tetragonal BaO₃Ti [P4mm, no. 99], substitutional carbon impurity at the titanium site (C(Ti)), atoms exchanged with reservoirs of the pure elements by r²SCAN with HSE06 band edges (remark: the perfect host is probably unstable at 0 K; not checked against measurements) => formation energy with Fermi level in mid gap 6.96 eV, most stable charge with Fermi level in mid gap 0.00 e